{"formula": "trisilylamine adsorbed on bare Ir(111)", "case": "coverage 0.98 per nm², reacted: split into Si3NH3 (on Ir) and 6 × H (on Ir), 6 Si-H bonds opened", "xc": "vdW-DF2", "closest bonding distance of adsorbate Si to surface Ir [angstrom]": 2.36}